Computed values

When Ti2FeRhSb2 (space group R3m) is calculated with r²SCAN, the cell volume per atom is 18.4 Å³ per atom.
When TlYI4 (space group P4/mmm, #123) is calculated with r²SCAN, the cell volume per atom is 41.8 Å³ per atom.
When Zr5RhSb3 (space group P63/mcm, #193) is calculated with r²SCAN, the cell volume per atom is 21.2 Å³ per atom.
We ran GGA-PBE on Zr5Ge3C (space group P63/mcm) and found that its cell volume per atom is 17.9 Å³ per atom.